With optB88-vdW//rev-vdW-DF2, we obtain for Al(C2H5)F2/NiAl(110) with mixed Al/Ni termination (remark: the same calculation in rev-vdW-DF2 missed its lab check) a binding energy to the surface (negative if bound) of -1.90 eV and a reaction energy to form it from solid aluminum and gaseous CH4, HF and H2 of -3.45 eV. With HSE06-D3//r2SCAN+rVV10, we obtain for benzotriazole adsorbed on bare anatase TiO2(101) (0.86 intact molecules per nm²) a ΔE_ads (negative means binding) of -1.45 eV.